DFT results

rev-vdW-DF2 predicts that Ta(CH3)3Cl2 adsorbed on Si-terminated TaSi2(10-12) precovered with 6.5 CH3 per nm² (1.53 nm² cell) (remark: the surface itself rearranges) has a r$_{max}$(Ta–C), adsorbate-internal bonds of 2.15 Å and a r$_{max}$(Ta–Cl), adsorbate-internal bonds of 2.34 Å.